1. HfSiO₄ in I4₁/amd, tetragonal, Sb_Si center: r2SCAN distance between Sb and its nearest neighbor O in the +1 charge state 1.83 Å, off-center displacement of Sb (charge state +1) 0.01 Å, distance between Sb and its nearest neighbor O in the 0 charge state 1.91 Å, off-center displacement of Sb (charge state 0) 0.37 Å, distance between Sb and its nearest neighbor O in the -1 charge state 1.98 Å, off-center displacement of Sb (charge state -1) 0.53 Å